First-principles data

N (C2/m), at 0.5 GPa by rev-vdW-DF2 -> effective mass of electrons 1.84 mₑ
ordered SnS1.5Se0.5 (P-1), ε_biax = -3.6% in the (001) plane, all other strains zero by rev-vdW-DF2 (remark: doubtful: the gap is so narrow that the bands may be inverted) -> effective mass of electrons 0.32 mₑ
Li3TaO4 (Pmn21), at 2.5 GPa by r2SCAN meta-GGA -> effective mass of electrons 1.07 mₑ
PbTi2GeO6 (Fm-3m), at 8 GPa by rMS-RPBEl (remark: doubtful) -> effective mass of electrons 0.66 mₑ
Hf2RuPdP2 (P-4m2) by DFT-LDA -> effective mass of electrons 0.66 mₑ
C2H4N2NiSe4 (P21/c), in the unit cell of C2H4N2NiS4 by HISS -> effective mass of electrons 1.19 mₑ
CsK2InBr4 (I4/mmm), at 2 GPa by GLLB-SC -> effective mass of electrons 0.50 mₑ
C4H4GaI3N2 (P-1) by r²SCAN+D4 (remark: doubtful) -> effective mass of electrons 5.12 mₑ